Calculations on Pca2_1 ZrO₂:(Al,Sc) with 3.12% Al and 3.12% Sc on the cation sublattice and 1.56% charge-compensating V_O on the O sublattice (at zero stress, one Zr₃₀AlScO₆₃ SQS realization, spatially uniform switching, roles of polar and spacer layers exchanged) with PBEsol (remark: the same calculation in r2SCAN+rVV10 missed its lab check; real films switch at far lower fields) yield an intrinsic coercive field from the path's steepest slope (forward) of 7.0 MV/cm and an intrinsic coercive field from the path's steepest slope (backward) of 5.5 MV/cm.

Calculations on *CHOH → *COH + *H over Co(0001) with optB88-vdW//rev-vdW-DF2 (remark: not checked against measurements) yield a reaction energy (each species adsorbed separately) of -0.71 eV.

With PBEsol (partly with r2SCAN force constants) + T-matrix and Boltzmann transport, we obtain for fluorine on the arsenic site in ZB InAs (q = 0, F displaced into an interstitial–vacancy-like geometry, n_def = 1 × 10²⁰ cm⁻³) (remark: the same calculation in r2SCAN missed its lab check; the host's gap nearly or wholly closes in this functional; rough, as an atom is too loosely held to be harmonic) a lattice thermal conductivity at 300 K (free paths limited by boundaries to 20 nm) of 2.13 W/(m K), a lattice thermal conductivity at 300 K (free paths limited by boundaries to 100 nm) of 3.35 W/(m K) and a lattice thermal conductivity at 300 K (free paths limited by boundaries to 1000 nm) of 4.91 W/(m K).

With G0W0 from r2SCAN + r2SCAN relaxation energies, we obtain for tungsten on the hafnium site in monoclinic HfO₂ [P2₁/c, No. 14] (remark: spin-orbit coupling matters here, and is left out; less sure for a partly filled d or f shell; the host's gap may be too narrow; not converged with the cell's size; not checked against measurements) a transition level above valence band (+2/+1) of 2.83 eV.

Calculations on gaseous Ir(acac)(cod)⁻ (doublet, anion of: (acetylacetonato)(1,5-cyclooctadiene)iridium) with ωB97X-D3(BJ) yield a Hirshfeld charge on the Ir atom of 0.29 e, a Hirshfeld charge on the acetylacetonato ligand of -0.86 e, a Hirshfeld charge on the 1,5-cyclooctadiene ligand of -0.43 e, a Hirshfeld spin population on the Ir atom of 0.00, a Hirshfeld spin population on the acetylacetonato ligand of 0.98 and a Hirshfeld spin population on the 1,5-cyclooctadiene ligand of 0.02.

With r2SCAN-D4//ωB97X-D3(BJ), we obtain for the gas-phase dissociative electron attachment e⁻ + GeH3(OSiMe3) → GeH3 + OSiMe3⁻ (remark: not checked against measurements) a thermochemical threshold energy at 0 K of 1.40 eV.

Calculations on the SiH₃⁺ + ZrCl₃ + 2e⁻ fragmentation channel of gas-phase Zr(SiH₃)Cl₃ under electron impact with r2SCAN-D4//ωB97X-D3(BJ) (remark: not checked against measurements) yield a thermochemical threshold energy at 0 K of 10.57 eV.

Calculations on a free-standing 0.42 nm thick (0001) film of VSi2 [P6222] (2 atomic layers) with PBEsol on rescaled r2SCAN geometries yield a largest atomic magnetic moment of 1.23 μB, a lowest atomic magnetic moment (negative if opposed to the largest) of -1.23 μB and a net sum of the atomic magnetic moments (per 6-atom cell) of 0.00 μB.

With r2SCAN-D4//ωB97X-D3(BJ), we obtain for the gas-phase dissociative electron attachment e⁻ + Zr(OMe)4(NH3) → Zr(OMe)3(NH3)⁻ + OCH3 (remark: not checked against measurements) a thermochemical threshold energy at 0 K of 4.43 eV.

With r2SCAN+rVV10, we obtain for the reaction H* + H* → H2(g) (recombinative desorption) at neighbouring atoms of two dimers in one row (Ge-H and Ge-H) on H-covered Si0.75Ge0.25(001)-2×1, strained to the lattice of Si (−1.0%) (2.36 nm² cell) (remark: one random arrangement of the alloy) a zero-point correction to the activation barrier of -0.07 eV and a zero-point correction to the reaction energy (to the separated products) of -0.14 eV.

Calculations on the gas-phase ion-pair formation e⁻ + RuCp(allyl)(CO) → Ru(allyl)(CO)⁺ + Cp⁻ + e⁻ with B2GP-PLYP-D3(BJ)//ωB97X-D3(BJ) (remark: not checked against measurements) yield a thermochemical threshold energy at 0 K of 9.81 eV.

Calculations on the reaction Be (adatom) + In (top layer) → Be (top layer) + In (adatom) (incorporation of an adatom) on clean InN(11-20) (1.40 nm² cell) with rev-vdW-DF2//r2SCAN+rVV10 (remark: not checked against measurements) yield an incorporation energy (negative if favourable) of -2.39 eV.

With ωB97M-V/SMD//B3LYP-D4, we obtain for HF attack on a Si(OSiH₃)₂(OH)-OH cluster representing SiO₂ with Si–O bond rupture in aqueous medium (1 M etchant, 3 more waters treated explicitly, associative channel, distinct from the lowest-lying path found) (remark: this method missed its lab check) a Gibbs energy barrier at 25 °C (largest rise from the reactants or any minimum reached first) of 63.4 kJ/mol.

Calculations on a pair made of boron on the silicon site and nitrogen on the oxygen site in quartz (SiO₂) [P3₂21, No. 154] (spin-1/2 center with charge -1 and roughly C1 symmetry) with HSE06 yield a net spin on all the B atoms of 0.00 electrons, a net spin on all the N atoms of 0.87 electrons, a net spin on all the O atoms of 0.10 electrons and a net spin on all the Si atoms of 0.03 electrons.

Calculations on an isolated system of one neutral nickel atom and one neutral selenium atom (classical trajectories on the repulsive branch of the lowest potential curve found, Se impinging on stationary Ni, laboratory impact energy) with scalar-relativistic r2SCAN (remark: not checked against measurements) yield a nuclear stopping cross section (at 235 eV) of 410 eV Å², a nuclear stopping cross section (at 704 eV) of 794 eV Å², a nuclear stopping cross section (at 2345 eV) of 1460 eV Å² and a nuclear stopping cross section (at 7036 eV) of 2220 eV Å².

With ωB97X-D3(BJ), we obtain for the exchange reaction NbBr₅(g) + Al(C₂H₅)₃(g) → Nb(C₂H₅)Br₄(g) + Al(C₂H₅)₂Br(g) a Nb-Br distance (reacting bond in the first reactant) of 2.45 Å, a Nb-Br Mayer bond order (reacting bond in the first reactant) of 1.16, a Hirshfeld charge on the Nb in the first reactant of 0.61 e, a Al-C distance (reacting bond in the second reactant) of 1.96 Å, a Al-C Mayer bond order (reacting bond in the second reactant) of 1.03 and a Hirshfeld charge on the Al in the second reactant of 0.57 e.

Calculations on the gas-phase reaction SiCl(CH3)3 + cyclo[OSiH2OSiH2OSiH2OSiH2] → Si(CH3)3(OSiH2OSiH2OSiH2OSiH2Cl) (second reactant: a molecular model of a siloxane ring of four Si; surface modeled: silica) with transition-state theory with Eckart tunneling on ωB97M-V//ωB97X-D3(BJ) (remark: not checked against measurements) yield a log10 of the rate constant in cm³ molecule⁻¹ s⁻¹ (100 °C, high-pressure limit) of -35.1, a log10 of the rate constant in cm³ molecule⁻¹ s⁻¹ (200 °C, high-pressure limit) of -31.1, a log10 of the rate constant in cm³ molecule⁻¹ s⁻¹ (300 °C, high-pressure limit) of -28.4 and a log10 of the rate constant in cm³ molecule⁻¹ s⁻¹ (400 °C, high-pressure limit) of -26.5.

With r2SCAN+rVV10, we obtain for PhSH adsorbed on bare β-Mo2N(001) (molecularly adsorbed at 0.69 per nm²) (remark: the surface is metastable, as it has a lower form; at best metastable, as a reacted form is lower in r2SCAN+rVV10) a deformation energy of the surface of 0.91 eV, a deformation energy of the adsorbate of 1.92 eV, an interaction energy of the deformed adsorbate and surface of -6.02 eV and a nonlocal dispersion term of the adsorption energy of -0.84 eV.

Calculations on a C atom (in C3H7Cl2Si; bonded to 2 H and 2 C) of the adsorbed product of the step Si-H* + Si(nPr)Cl3 → Si-Si(nPr)Cl2* + HCl on Si(100)-(2×1) with two H atoms per dimer, one at each end (adsorbed at a surface density of 0.85 × 10¹⁴ per cm²) with HSE06 ΔSCF on r2SCAN+rVV10 geometries (remark: its lab check passed, but had no case like this; the product may have lower forms) yield a core-level C 1s binding energy (from the vacuum level of the adsorbate-free surface, calibrated to one measured line) of 289.51 eV.

Calculations on the gas-phase reaction Ge(NMe2)(OiPr)3 → Ge(NMe2)(OiPr)2 + OiPr with r2SCAN-D4//PBE0-D3(BJ) (remark: not checked against measurements) yield a bond dissociation enthalpy at 298 K of 345.4 kJ/mol.

Calculations on the gas-phase reaction SiBr3 → SiBr2 + Br with r2SCAN-D4//PBE0-D3(BJ) yield a bond dissociation enthalpy at 298 K of 240.2 kJ/mol.

Calculations on the reaction Ru(C6H6)* + O* → Ru* + cyclo[CH(O)CHCHCHCHCH]* on Ru(10-15) with RPBE//rev-vdW-DF2 (remark: the saddle is only one stage's, and another may be higher; DFT didn't follow the whole path) yield an activation barrier from the separately adsorbed reactants of 2.60 eV.

Calculations on a surface Mo atom (bonded to 2 O and 10 Mo, and to O of the adsorbate; 1.1 Å below the adsorbate-free surface's top heavy atom) beside intact adsorbed acetylacetone (enol) on (110) surface of molybdenum with a 2×1 superstructure of oxygen in threefold hollows at half-monolayer coverage (adsorbed at a surface density of 0.89 × 10¹⁴ per cm²) with PBEsol ΔSCF on r2SCAN+rVV10 geometries (remark: its lab check passed, but had no case like this; at best metastable, as a reacted form is lower) yield a core-level Mo 3d5/2 binding energy (from the Fermi level, calibrated to one measured line) of 228.36 eV and a core-level Mo 3d5/2 binding-energy shift (relative to the substrate's own line) of 0.47 eV.

With r2SCAN-D4/SMD//B3LYP-D4 with no outer waters and a literature proton hydration energy, we obtain for the aqueous half-reaction [Ru(C2H4NO2)(H2O)4]²⁺ + e⁻ ⇌ [Ru(C2H4NO2)(H2O)4]⁺ (ligand, in any protonation state: glycinate) (remark: the same calculation in ωB97M-V/SMD missed its lab check; the method's mean absolute error on like measurements is 0.26 V) a standard reduction potential vs SHE of -0.07 V.

With harmonic transition-state theory on RPBE//rev-vdW-DF2, we obtain for *WO(C₂H₅)Cl₃ → *WO(C₂H₄)Cl₃ + *H over W(110) (remark: a bond is so stretched that an adsorbate may be little more than its pieces) a log10 of the backward rate constant in s⁻¹ (300 °C, per site at unit coverages) of -0.4.

Calculations on one NH3 molecule in amorphous SiBCN with 8 at.% H (Si28B24N54C8H10 model) (at the bottleneck of a single glass model, ring made of 4 Si, 5 B and 9 N, centered 1.65 Å from the nearest atom of the undeformed glass, closest gas–glass pair N–H at 1.84 Å) with r2SCAN on r2SCAN+rVV10 geometries (remark: not checked against measurements; the glass is a bond-switching model; for the intact gas, which may also react with the glass; a lower path may be missing) yield a barrier to permeation (highest point of the easiest path through the glass, relative to the free gas) of 0.40 eV and a barrier to diffusion (highest point of the easiest path through the glass, relative to the lowest site) of 1.53 eV.

Calculations on the gas-phase reaction Rh(EtCp)(CO)2 → Rh(EtCp)(CO) + CO with ωB97M-V//PBE0-D3(BJ) (remark: not checked against measurements; a ground state's spin is unsure) yield a reaction enthalpy at 298 K of 207.2 kJ/mol.

With PBEsol on HSE06 geometries, we obtain for aluminum on the silicon site in zircon-type HfSiO₄ (charge 0, spin 1/2, about Cs symmetry, nucleus: Al with 4 O at 1.70 to 1.82 Å, part of the defect, 1.82 Å from the atom with the most spin) (remark: a lower, rearranged state exists; the isotropic part lacks core polarization) an isotropic ²⁷Al hyperfine coupling a of -18.5 MHz and an axial ²⁷Al hyperfine coupling b (A∥ = a + 2b) of 0.76 MHz.

With HISS, we obtain for the N dopant at the O site of amorphous Ga-Zn-O with cation ratio Ga:Zn = 5:1 (O site originally coordinated by three Ga atoms at 1.84, 1.92 and 1.96 Å) (remark: a learned potential made the glass; not checked against measurements, and a related check on crystals missed; one site in one model) a reaction energy of filling the O vacancy (negative if favourable) (from ½N2, charge 0 when empty and -1 when filled, Fermi level at the conduction band minimum) of -1.60 eV and a reaction energy of filling the O vacancy (negative if favourable) (from ½N2, charge +2 when empty and -1 when filled, Fermi level at the conduction band minimum) of -2.58 eV.

Calculations on gaseous Sn(SiH3)2 (name: bis(silyl)tin) with ωB97M-V without VV10//ωB97X-D3(BJ) yield a dipole moment of 1.09 D.

With RPBE + harmonic transition-state theory, we obtain for H migration by the interstitial mechanism in Fe [Im-3m] (ferromagnetic, no tunneling) (remark: this method missed its lab check on activation energies; rough, as the barrier is comparable to kT) a log10 of the diffusivity in m²/s (100 °C) of -7.9, a log10 of the diffusivity in m²/s (400 °C) of -7.4, a log10 of the diffusivity in m²/s (800 °C) of -7.2, an activation energy of diffusion (Arrhenius slope at 400 °C) of 0.08 eV and a log10 of the diffusion prefactor D0 in m²/s (400 °C) of -6.8.

With HISS, we obtain for a near-interface N-Si2 dangling bond in the Si₃N₄/Si(001) system (4.4 Å into the amorphous Si3N4 from interface 1, total charge 0, reaction: N• + H2 → N-H + H) (remark: one path at one site in one model; the products have a lower arrangement; not checked against measurements) a reverse barrier of 0.64 eV.